Compound & System & Functional & Smallest interatomic distance between non-bonded adsorbate O and surface In atoms [Å] & Maximum change in C–O bond length upon adsorption [Å] \\
\hline
CO2 on unpassivated InP(110) & non-dissociative adsorption, θ = 0.68 nm⁻² & r²SCAN+rVV10 & 2.96 & 0.002 \\